Calculated properties

According to HSE06, Zr on C's site in 3C-SiC [F-43m] has a nearest-neighbour Zr–C distance, charge state +1 of 2.33 Å, an off-centre displacement of the Zr atom at charge +1 of 0.98 Å, a nearest-neighbour Zr–Si distance, charge state 0 of 2.34 Å and an off-centre displacement of the Zr atom at charge 0 of 1.01 Å.